With r²SCAN+rVV10, we obtain for NiSe in P4$_{2}$/mmc a density of states within about 0.4 eV of the Fermi level of 0.675 states/eV per atom.
With DFT-LDA, we obtain for CuS in P63mc a density of states within about 0.4 eV of the Fermi level of 0.729 states/eV per atom.
With WC, we obtain for Ta$_{2}$VCu in P4$_{2}$/mmc a density of states within about 0.4 eV of the Fermi level of 1.195 states/eV per atom, a spin polarisation near the Fermi level of 5.96 % and a largest spin moment on one atom of 0.456 μB.
With DFT (PBEsol), we obtain for Ca$_{2}$In$_{4}$Si$_{3}$Ge in Cm a density of states within about 0.4 eV of the Fermi level of 0.178 states/eV per atom, a shear modulus (Hill average) of 28.45 GPa, a Young's modulus (Hill average) of 72.28 GPa, a highest zone-centre vibration of the computed cell of 296.7 cm⁻¹, an energy of mixing from CaIn2Ge2 and CaIn2Si2 in the P-3m1 structure of 0.378 meV/atom and a Poisson's ratio (Hill average) of 0.270.
With optB86b-vdW, we obtain for MgNi$_{2}$P$_{2}$ in Fmmm a density of states within about 0.4 eV of the Fermi level of 0.431 states/eV per atom.
Calculations on BaSrPd$_{4}$Sn$_{4}$ in P$\bar{1}$ with BEEF-vdW yield a density of states within about 0.4 eV of the Fermi level of 0.497 states/eV per atom.
Calculations on Zn$_{2}$Co$_{2}$N in P4/mmm with DFT-LDA yield a density of states within about 0.4 eV of the Fermi level of 0.732 states/eV per atom, a spin polarisation near the Fermi level of -11.53 % and a largest spin moment on one atom of 0.494 μB.
With r2SCAN meta-GGA, we obtain for NiPd$_{2}$O$_{4}$ in Cmmm a density of states within about 0.4 eV of the Fermi level of 0.587 states/eV per atom and a highest zone-centre vibration of the computed cell of 556.2 cm⁻¹.
Calculations on Hf2Zr2TiCrN6 in C2 with rev-vdW-DF2 (remark: not the ground state) yield a density of states within about 0.4 eV of the Fermi level of 0.433 states/eV per atom, a spin polarisation near the Fermi level of 11.08 % and a largest spin moment on one atom of 2.264 μB.
With TM, we obtain for MnMoS$_{4}$ in P2/m a density of states within about 0.4 eV of the Fermi level of 0.586 states/eV per atom, a spin polarisation near the Fermi level of -1.14 % and a largest spin moment on one atom of 2.978 μB.
With MS1, we obtain for Si$_{2}$CGe in P3m1 a density of states within about 0.4 eV of the Fermi level of 0.127 states/eV per atom.
Calculations on AgAuSn$_{4}$Bi$_{6}$ in P1 with N12 yield a density of states within about 0.4 eV of the Fermi level of 0.256 states/eV per atom.